DFT results

According to AK13, orthorhombic FrTlMnF5 (Pmmm, orthorhombic) has a theoretical electronic band gap of 1.5 eV.
According to GGA-PBEsol, monoclinic GaAlBP3 (Cm, monoclinic) has a theoretical electronic band gap of 0.7 eV.
At the OFR2 level, monoclinic Cs3RbO8 (C2, monoclinic) shows a theoretical electronic band gap of 0.0 eV.
According to HSE, orthorhombic Ni3AgCuGa3 (Pmm2, orthorhombic) has a theoretical electronic band gap of 0.0 eV.
According to DD-r²SCANH, triclinic C22H24O4 (P-1, triclinic) has a theoretical electronic band gap of 5.2 eV.
According to WC, HP3-silicon(IV) sulfide (pressure: 1.5 GPa) has a theoretical electronic band gap of 2.9 eV.
At the B1WC level, Be4FeSi (F-43m) shows a theoretical electronic band gap of 1.6 eV.
According to DSH, cubic NaBa2O6At (Fm-3m, cubic) has a theoretical electronic band gap of 4.5 eV.